crystal	space group	case	method	remark	result
gas-phase dissociative electron attachment e⁻ + Ta(OMe)3 → Ta(OMe)2⁻ + OCH3	-	-	r2SCAN-D4//ωB97X-D3(BJ)	not checked against measurements; a ground state's spin is unsure	thermodynamic threshold energy at 0 K 4.38 eV
amorphous multicomponent oxide with In, Ga and Zn cations in a mole ratio of 5:1:6	-	O atom (bonded to 2 In and 1 Ga; 3.86 Å from the defect) at an O vacancy holding one H (charge -1; as H on metal; the missing O was bonded to 1 In, 1 Ga and 1 Zn; nearest metals Ga at 1.8 Å, Zn at 2.1 Å, In at 2.7 Å, In at 3.0 Å and Zn at 3.0 Å)	DFT-r2SCAN	not checked against measurements; a learned potential made the glass; it may ionize in a larger cell; metals trap two of the electrons, and in HSE06 such forms are almost never as stable as charge +1; includes a lasting rearrangement of the glass; without the cell's charged background, about 0.2 eV higher per unit of positive charge; with the core hole its sign may differ	initial-state O 1s core-level binding energy shift relative to the O average in the defect-free film 0.19 eV; O 1s binding energy shift without final-state effects, relative to the same atom in the absence of the defect -0.06 eV
amorphous In-Ga oxide (In:Ga = 3:1)	-	O atom (bonded to 3 In at 2.03 to 2.10 Å), defect-free, quenched sample 1	DFT-r2SCAN	such values missed their lab check; a learned potential made the glass	¹⁷O quadrupolar coupling constant C_Q 3.48 MHz; electric-field-gradient (EFG) asymmetry η 0.62
β-ZrF₄(100) surface	-	reaction Zr* + 4 F* + HCOOH(g) → Zr vacancy + ZrF3(HCOO)(g) + HF(g) at a top Zr atom (originally bonded to 6 F), periodic surface cell, 1.54 nm² in area	ωB97M-V//r2SCAN+rVV10	r2SCAN+rVV10 missed its lab check on which materials etch	total reaction energy per atom removed 3.70 eV
amorphous In-Zn oxide (In:Zn = 1:3)	-	H atom (neighbours Zn at 1.68 Å (which has 3 O), Zn at 1.72 Å (3 O); nearest O at 2.74 and 2.90 Å) at an O vacancy holding one H (charge +1; as H on metal; the missing O was bonded to 1 In and 3 Zn; nearest metals Zn at 2.0 Å, Zn at 2.0 Å, In at 2.4 Å, Zn at 2.4 Å and Zn at 3.2 Å)	HSE06 on r2SCAN geometries	such values missed their lab check, which had only other elements; a learned potential made the glass	²H NMR quadrupolar coupling parameter C_Q 0.050 MHz; electric-field-gradient (EFG) asymmetry η 0.62
dried amorphous SiO₂ surface with strained, exposed Si and a free OH density of 1.4 nm⁻²	-	N atom (in C4H13N2Si; bonded to 2 C and Si; one of 2 alike) of reacted SiH(NMe2)3 (split into C4H13N2Si (on O) and C2H6N (on Si)), coverage 0.69 × 10¹⁴ cm⁻²	PBEsol ΔSCF on r2SCAN+rVV10 geometries	not checked against measurements; one small patch, and a learned potential made the glass; the surface is metastable, as it has a lower form; other products may be lower	EB(N 1s) − EB(N 1s, N bonded to 2 C and Si in gas-phase SiH(NMe2)3) 0.37 eV
trigonal Ta₂C (ditantalum carbide)	P3̄m1	Al solute, chemical-potential range limited by precipitation of the pure elements or by vacancies forming spontaneously, without other compounds as competing phases	RPBE on r2SCAN geometries	the same calculation in r2SCAN missed its lab check	activation energy for Ta-vacancy-mediated diffusion at equilibrium under Ta-rich conditions, referenced to the most stable site 7.91 eV; equilibrium activation energy for diffusion by the Ta vacancy mechanism, relative to its most stable site (C-rich limit) 6.92 eV
Si–O hydrolysis of SiGe oxide by liquid water (cluster model: SiF₃-OGe(OH)₃)	-	model with 3 extra explicit waters, reacting associatively in pure water	ωB97M-V/SMD//B3LYP-D4	this method missed its lab check	electronic energy change on forming the reactant complex from the isolated reactants -45.9 kJ/mol; electronic energy of the first transition state (Si-O bond formation) relative to the separated reactants -43.4 kJ/mol; electronic energy of INT1 (adduct) relative to the isolated reactants -55.1 kJ/mol; relative electronic energy of TS2 (H transfer, separated reactants as zero) -44.7 kJ/mol; ΔEel(separated reactants → adduct IM2) -64.9 kJ/mol; electronic energy of TS3 (H transfer) relative to the separated reactants -43.1 kJ/mol